Computed values

Formula, Space group, System, Theory, Specific surface energy [J/m^2]
Y2RhAl4Ge2, I4/mmm, "(100) surface, 6.2 Å film", r²SCAN, 1.39
Sc4AsTe4 (010), C2/m, thickness t = 8.0 Å, GGA-PBEsol, 0.86